First-principles data

* (1 1 0)-oriented tetragonal ordered RuGa$_{0.5}$Al$_{0.5}$ surface [P4/mmm], d$_{slab}$ = 4.2 Å: WC calculated E$_{g}$ 0.00 eV
* monoclinic YInGe$_{2}$O$_{7}$ [C2]: DFT-LDA calculated E$_{g}$ 2.82 eV